| Formula | Symmetry | Case | Functional | Remark | Result | lab value |
|---|---|---|---|---|---|---|
| tetragonal PbHfO3 | P4mm, No. 99 | - | DFT (r2SCAN) | doubtful | formation energy -2.75 eV/atom | - |
| FeB-type TiSi | Pnma, No. 62 | -2% uniaxial strain along [100] | DFT (LDA) | - | volume 14.1 Å³/atom | - |
| cubic AlSb | F-43m, No. 216 | - | HSE06@PBE | - | theoretical band gap 1.78 eV | band gap 1.58 eV (zincblende, 300 K) |
| rock-salt RbBr | - | - | DFT-PBE | - | theoretical smallest direct gap 4.218 eV | band gap 7.4 eV (rocksalt) |
| rhombohedral Hf3SiO8 | R-3, No. 148 | - | GLLB-SC | - | theoretical smallest direct gap 6.857 eV | - |
| trigonal WSSe | P-3m1, No. 164 | - | PBE+D3(BJ) | - | shear modulus (Hill average) 46.58 GPa; Young's modulus (Hill average) 111.6 GPa; elastic constant C11 226.2 GPa; elastic constant C12 43.97 GPa; elastic constant C13 11.96 GPa | - |
| monoclinic KCuH2O2 | C2, No. 5 | - | MACE-MPA-0+D3(BJ) (machine-learned potential) | - | lowest optical phonon at the zone centre (negative if imaginary) -72.55 cm⁻¹ | - |
| tetragonal Ca3ZrHf2O9 | P4/mmm, No. 123 | - | DFT-PBEsol | - | mean electron effective mass 0.51 m_e | - |
| ScGaO3 | R3c | - | DFT-PBEsol | - | lattice constant a 5.174 Å; lattice constant c 13.74 Å; density 5.089 g/cm³; mean distance to the nearest neighbour 1.960 Å; shortest distance from Ga to its first shell of neighbours 1.935 Å; longest distance from Ga to its first shell of neighbours 2.107 Å | - |
| orthorhombic TaNbSiGe | Pmm2, No. 25 | - | PET-OMAD-S (machine-learned potential) | - | bulk modulus 167 GPa | - |
| orthorhombic TaNbP2 | Pmc21, No. 26 | - | DFT-PBEsol | - | density of states within about 0.4 eV of the Fermi level 0.235 states/eV per atom; energy relative to the Pmm2 order 0.106 meV/atom | - |
| MgCd2Zn2Te5 | Imm2 | +2% biaxial strain in the (001) plane | DFT (LDA) | - | mean electron effective mass 0.08 m_e | - |
| InGaS2 | - | ultrathin sheet | DFT-PBEsol | - | mean in-plane Young's modulus of the sheet 67.34 N/m | - |
| trigonal TiSnO4 | P-3m1, No. 164 | at 2 GPa | DFT-PBE | - | hole mass (harmonic mean over directions) 1.375 m_e | - |
| hexagonal InNbC2 | P63mc, No. 186 | - | SCAN | - | theoretical smallest direct gap 1.147 eV | - |
| In4PAs3 | R3m | - | DFT (LDA) | - | volume 27.2 Å³/atom | - |
| rhombohedral InGaAl2O6 | R3, No. 146 | at 2.5 GPa | DFT-PBEsol | - | theoretical band gap 3.28 eV | - |
| tetragonal SnCuO2 | P4mm, No. 99 | at 4 GPa | LDA (VWN) | - | density of states within about 0.2 eV of the Fermi level 0.517 states/eV per atom; mean Fermi velocity 3.182 10⁵ m/s | - |
| tetragonal BaMn2Bi2 | I4/mmm, No. 139 | - | MACE-MPA-0 (machine-learned potential) | not the ground state | volume 28.0 Å³/atom | - |
| HfTaSe4 | P2/m | +2.4% biaxial strain in the (100) plane | LAK | - | density of states within about 0.2 eV of the Fermi level 0.360 states/eV per atom | - |
| rhombohedral Mg2GeSiO6 | R3, No. 146 | - | DFT-PBEsol | - | elastic Debye temperature 793.8 K | - |
| K2LiMnF6 | Fm-3m | - | r²SCAN+rVV10 | - | density of states within about 0.2 eV of the Fermi level 0.445 states/eV per atom; spin polarisation near the Fermi level 100 %; largest spin moment on one atom 3.743 μB | - |
| PbFCl-type SrFCl | - | +3% uniaxial strain along [100] | DFT-PBEsol | - | mean electron effective mass 0.55 m_e | - |
| triclinic Li2CoCr3O8 | P-1, No. 2 | - | DFT (r2SCAN) | - | largest spin moment on one atom 2.730 μB | - |
| tetragonal MnAu2 | I4/mmm, No. 139 | +1.5% biaxial strain in the (001) plane | DFT-PBEsol | - | volume 16.4 Å³/atom | - |
| fcc Ti | - | - | DFT-PBEsol | - | bulk modulus 115 GPa | Ti (hcp, P63/mmc): bulk modulus 106 GPa |
| rhombohedral Pt4Au3 | R3m, No. 160 | - | DFT-PBE | doubtful: it includes the strain energy of another functional's geometry | formation energy 0.07 eV/atom | - |
| monoclinic HfZrSiGe | Pm, No. 6 | - | rVV10 | doubtful: it includes the strain energy of another functional's geometry | formation energy -0.68 eV/atom | - |
| trigonal Cs2LiFeF6 | P-3m1, No. 164 | on the lattice of Rb2LiFeF6 | PBE+U | - | largest spin moment on one atom 4.256 μB | - |
| hexagonal ScAuGa | P63mc, No. 186 | - | DFT-PBE | - | theoretical band gap 0.00 eV | - |
| tetragonal CoPtAl2 | P4/mmm, No. 123 | at 6 GPa | TPSS | - | density of states within about 0.2 eV of the Fermi level 0.311 states/eV per atom; mean Fermi velocity 6.984 10⁵ m/s; spin polarisation near the Fermi level 29.35 %; largest spin moment on one atom 0.777 μB | - |
| rhombohedral Al2PAs | R3m, No. 160 | +1% biaxial strain in the (0001) plane | DFT-PBEsol | - | lowest optical phonon at the zone centre (negative if imaginary) 86.30 cm⁻¹; mean electronic relative permittivity 8.960 | - |